First-principles data

## Li3Te2 (space group C2)
r2SCAN results
density: 3.75 g/cm³
energy above competing phases: 10 meV/atom
cohesive energy: 2.92 eV/atom

## RuWO<sub>4</sub> (space group P2<sub>1</sub>), double counting: following, bands: r2scan, kelvin: 600
r²SCAN+DMFT at 600 K results
magnetic ions' share of the states at the poorer edge of the gap by DMFT, taken as 0 if there is no gap or a wide band sets it: 0.00 %

## Hf<sub>4</sub>MnCo<sub>3</sub> (space group Im-3m)
r²SCAN+rVV10 results
density: 12.62 g/cm³
energy above competing phases: 40 meV/atom
cohesive energy: 5.96 eV/atom
states at Fermi level: 0.46 per eV per atom

## Bi<sub>3</sub>InTe<sub>6</sub> (space group Pm)
r²SCAN+rVV10 results
density: 7.10 g/cm³
energy above competing phases: 14 meV/atom
cohesive energy: 2.82 eV/atom

## Mn3WO6 (space group Pa-3)
r²SCAN+U results
density: 5.67 g/cm³
energy above competing phases: 42 meV/atom

## WMoO<sub>5</sub> (space group P2<sub>1</sub>/c)
r²SCAN+rVV10 results
volume: 11.5 Å³ per atom

## TiRu<sub>3</sub>O<sub>6</sub> (space group R3)
r²SCAN+U results
density: 7.12 g/cm³
energy above competing phases: 177 meV/atom
states at Fermi level: 0.15 per eV per atom

## Mn<sub>2</sub>AlC (space group P6<sub>3</sub>/mmc), j: 0.9, double counting: fixed, bands: r2scan, kelvin: 600
r²SCAN+DMFT at 600 K with J = 0.9 eV and a fixed double counting, paramagnetic results
paramagnet's gap by DMFT: 0.0 eV
paramagnet's largest lasting local moment along one axis by DMFT: 1.67 μB
largest instantaneous local moment along one axis by DMFT: 2.50 μB

## SrBeO<sub>2</sub> (02-21) surface (space group P3<sub>1</sub>21)
r2SCAN results
surface energy: 1.10 J/m²

## BaFe4Sb12 (space group Im-3)
r2SCAN results
net moment: 0.00 μB per atom

## RbNdTa<sub>2</sub>O<sub>6</sub> (space group P2<sub>1</sub>/c)
r2SCAN results
energy of formation: -2.90 eV per atom

## Be<sub>7</sub>Sn<sub>3</sub>Bi<sub>2</sub> (space group P-3m1), no spin
r²SCAN+rVV10 results
energy of formation: 0.17 eV per atom

## Ba<sub>3</sub>Mn<sub>3</sub>O<sub>7</sub> (space group Cc)
r2SCAN results
density: 5.77 g/cm³
cohesive energy: 5.25 eV/atom

## rutile-type palladium(II) fluoride (space group P4<sub>2</sub>/mnm)
HSE06 results
calculated band gap: 3.23 eV

## Cu<sub>2</sub>MoO<sub>3</sub> (space group P2<sub>1</sub>/m)
r2SCAN results
volume: 12.8 Å³ per atom

## SrO<sub>2</sub> (strontium peroxide) (space group I4/m), (100) surface plane
r2SCAN results
ionization potential: 4.56 eV

## MnPd<sub>5</sub>As (space group P4/mmm)
r2SCAN results
energy of formation: -0.45 eV per atom

## Ni<sub>6</sub>CuGa (112) surface (space group P4/mmm)
r2SCAN results
work function: 4.90 eV

## MnFe<sub>2</sub>O<sub>4</sub> (manganese ferrite) (space group R-3m)
r²SCAN+U+rVV10 results
net moment: 0.00 μB per atom
experimental value: MnFe2O4 (spinel, Fd-3m): saturation moment per atom 0.65 μB (about 80% normal spinel)

## Na<sub>2</sub>BeS<sub>2</sub> (space group Ibam)
HSE06 results
width of the voltage window against Na: 1.30 V

## CaZn<sub>2</sub>O<sub>3</sub> (space group R-3m)
r2SCAN results
volume: 11.0 Å³ per atom

## Mg<sub>2</sub>MnSnO<sub>6</sub> (space group R-3)
r²SCAN+U+rVV10 results
energy of formation: -2.38 eV per atom

## Li<sub>3</sub>Mn<sub>4</sub>CuP<sub>4</sub> (space group Pccm)
r2SCAN results
energy of formation: -0.66 eV per atom

## BiNbO4 (space group Pnna)
r2SCAN results
net moment: 0.00 μB per atom

## La<sub>2</sub>NiSnS<sub>6</sub> (space group Pmn2<sub>1</sub>)
r²SCAN+rVV10 results
largest atomic moment: 1.41 μB
magnetisation: 0.00 T
lead of parallel spins over the best other order: -2 meV per magnetic atom

## CoMn<sub>2</sub>O<sub>5</sub>(OH) (space group Pmn2<sub>1</sub>)
r2SCAN results
energy of formation: -1.69 eV per atom

## Os<sub>2</sub>Si (space group Pnma)
r2SCAN results
density: 16.97 g/cm³
energy above competing phases: 49 meV/atom
cohesive energy: 7.17 eV/atom
states at Fermi level: 0.54 per eV per atom

## GdFe<sub>3</sub>Si<sub>2</sub> (space group P6<sub>3</sub>/mmc)
r2SCAN results
density: 6.96 g/cm³
cohesive energy: 5.04 eV/atom
states at Fermi level: 0.475 per eV per atom

## TiNb<sub>2</sub>O<sub>7</sub> (titanium niobium oxide) (space group P2<sub>1</sub>/c), no spin
r²SCAN+rVV10 results
calculated least direct gap: 2.57 eV

## Y<sub>3</sub>ScO<sub>6</sub> (space group R3)
r2SCAN results
net moment: 0.00 μB per atom

## WIr (space group Pnma)
r2SCAN results
calculated band gap: 0.00 eV

## Ag12Au17 (space group I-43m)
r2SCAN results
net moment: 0.00 μB per atom